1. Ca₂CdO₃ (P-3m1, trigonal), on the lattice of Sr2CdO3: optB88-vdW calculated energy gap 1.70 eV